Computed values

ferroelectric Pca2_1 Hf0.5Zr0.5O2(001) film sandwiched between Mo(110) electrodes under short-circuit conditions, 8 cation planes thick, ordered alloy, bcc Mo strained to fit the film, abrupt single-domain model, polarization counted from cubic fluorite, with 1/2 O removed and 1/2 F added for each outermost cation at its top interface, at the bottom electrode
functional: PBEsol with a finer k-mesh on r2SCAN+rVV10 geometries
remark: the same calculation in r2SCAN+rVV10 missed its lab check; includes any change in the interface's bonding
switching-induced shift of the electron injection barrier (P away from minus toward the electrode): 0.04 eV

a shorted capacitor of polar (Pca21) Hf0.5Zr0.5O2 (001) between Ti-ended TiN(111) electrodes, 8 cation planes thick, ordered alloy, rock-salt TiN strained to fit the film, abrupt single-domain model, polarization counted from cubic fluorite, with 1/2 H added for each outermost cation at its top interface, at the bottom electrode
functional: PBEsol on r2SCAN+rVV10 geometries
remark: the same calculation in r2SCAN+rVV10 missed its lab check; includes any change in the interface's bonding
switching-induced shift of the electron injection barrier (P away from minus toward the electrode): 0.50 eV